Calculated properties

PBEsol predicts that BaAu2SiS3Se in P1 (remark: doubtful) has a static relative permittivity of 14.
PBEsol gives monoclinic Sc$_{2}$Ti$_{4}$O$_{11}$ in No. 12 a static relative permittivity of 31.